Compound  Symmetry  Case  Functional  Remark  Result
Ba4InTaO8  Cmmm  positive charge carriers (holes)  HSE06 + spin-orbit coupling  -  (PF/τ)_max (300 K) 15 ×10¹⁰ W/(m K² s); (PF/τ)_max (600 K) 28 ×10¹⁰ W/(m K² s); (PF/τ)_max (900 K) 33 ×10¹⁰ W/(m K² s)
monoclinic NiP2  C2/c  electrons  r²SCAN + spin-orbit coupling  The undoped crystal's own electrons and holes change the coefficient by 10 μV/K or more up to 10¹⁸ per cm³ at 600 K and up to 10¹⁹ at 900 K, and the second set's often at heavier doping and lower temperature too. Those values hang on the gap, and on giving electrons and holes the same relaxation time. r2SCAN usually makes a gap too narrow  maximum power factor divided by relaxation time at 300 K with a Seebeck coefficient magnitude of at least 100 μV/K 8.7 ×10¹⁰ W/(m K² s); maximum power factor divided by relaxation time at 600 K with a Seebeck coefficient magnitude of at least 100 μV/K 40 ×10¹⁰ W/(m K² s)